Calculated properties

According to MS1, TlHgF3 (space group Pm-3m) has an enthalpy of formation of -1.4 eV/atom.

According to DFT-PBEsol, Rh2ScTe2Yb (space group P-4m2, tetragonal) (-0.5% (001) biaxial strain) has an elastic strain energy of 0.695 meV per atom and an average in-plane normal stress (+ tensile, − compressive) of -0.970 GPa.

According to DFT-r2SCAN, HfO5W (space group Pm, monoclinic) (-1% (001) biaxial strain) (remark: doubtful) has an electron effective mass of 1.19 m_0.

At the DFT-r2SCAN level, CsRb3Gd4Te8 (space group R-3m) shows a reciprocal of the direction-averaged inverse hole effective mass of 0.340 m_0, a shear modulus (VRH average) of 17.21 GPa, a modulus of elasticity (Hill average) of 43.05 GPa, a C11 of 53.78 GPa, a C12 of 14.92 GPa and a C13 of 18.07 GPa.

At the DFT-HSE06 level, AgHgPS4 (space group I-4, tetragonal) (constrained to the NaHgPS4 lattice) shows a mean nearest-neighbour distance of 2.218 Å and an average Ag-site bond length (4 nearest neighbors) of 2.643 Å.

According to DFT-r2SCAN, NaC9H7O7 (space group P-1, triclinic) (-1.5% strain along [001], no Poisson relaxation) has an εs of 4.

At the DFT (LDA) level, Br8C10N2 (space group P21/c, monoclinic) shows an electron effective mass of 1.88 m_0.

According to DFT-HSE06, La4RuAg2 (space group C2/m) (at 6 GPa) has a DOS near EF (about ±0.2 eV) of 0.538 states/eV per atom.

At the DFT-r2SCAN level, Cu4GeSb3 (space group Pm-3m, cubic) (remark: doubtful) shows a DOS near EF (about ±0.2 eV) of 0.440 states/eV per atom.

According to M11-L, Ag2PtY3 (space group P4/mmm, tetragonal) has a DOS near EF (about ±0.2 eV) of 0.778 states/eV per atom.

At the PBEsol0 level, Ag2HgSnSTe3 (space group Cm) (remark: doubtful) shows a calculated electronic band gap of 0.9 eV.

At the DFT (LDA) level, CaIn2Sb (space group P4/mmm, tetragonal) (at 3 GPa) (remark: doubtful) shows an average band velocity magnitude at EF of 7.653 10⁵ m/s.

At the DFT-r2SCAN level, Al8CoCu4Rh3 (space group Imm2, orthorhombic) ((001) biaxial strain, ε∥ = +1.5%, ε⊥ = 0) shows a DOS near EF (about ±0.4 eV) of 0.131 states/eV per atom and an average in-plane normal stress (+ tensile, − compressive) of 5.908 GPa.

At the DFT-r2SCAN level, Ge2SmZn2 (space group I4/mmm, tetragonal) (constrained to the SmAg2Ge2 lattice) shows a DOS near EF (about ±0.2 eV) of 0.902 states/eV per atom, a spin polarization P close to the Fermi level of 77.12 % and a largest atomic spin magnetic moment of 5.454 μ_B.

According to PBEsol+DMFT, BaCo2Si (space group Pmmn) has a largest paramagnetic-state d-shell local moment at long times of 0.682 μ_B, a maximum instantaneous local moment of a d shell of 1.484 μ_B and a quasiparticle mass enhancement of 2.232.

According to vdW-DF2, Ir2Ta (space group Cmmm, orthorhombic) (-4.5% strain along [100], no Poisson relaxation) has a DOS near EF (about ±0.2 eV) of 0.505 states/eV per atom.

At the DFT-PBEsol level, Au3Mn (space group I4/mmm, tetragonal) (remark: not the ground state) shows a softest optical mode frequency at q = 0 (negative if unstable) of 57.78 cm^-1.

According to PBEsol+DMFT, AuNiSn (space group P-62m, hexagonal) has a calculated electronic band gap of 0.0 eV.

According to r²SCAN+D3(BJ), C5H5FIN (space group P21/m, monoclinic) has an electron effective mass of 2.29 m_0.

At the DFT-HSE06 level, Ni6ScZn (space group P-6m2, hexagonal) shows a DOS near EF (about ±0.2 eV) of 0.319 states/eV per atom, a spin polarization P close to the Fermi level of -42.26 % and a largest atomic spin magnetic moment of 0.607 μ_B.

According to optPBE-vdW, C3La2Nb2 (space group C2/m, monoclinic) has a DOS near EF (about ±0.2 eV) of 0.767 states/eV per atom.

At the DFT-r2SCAN level, Ag2AlGaS4 (space group I-4, tetragonal) shows a calculated density of 4.290 g cm⁻³, a mean nearest-neighbour distance of 2.336 Å, a cell parameter a of 5.738 Å, a c lattice constant of 10.36 Å and an average S-site bond length (4 nearest neighbors) of 2.415 Å.

According to DFT-r2SCAN, CsPbCl3 (space group Pm-3m) (on the lattice of CsPbBr3) has a reciprocal of the direction-averaged inverse hole effective mass of 0.302 m_0.

According to MACE-MPA-0 (machine-learned potential), Cd2ZnTe3 (space group P3m1) has a cell volume per atom of 34 Å^3/atom.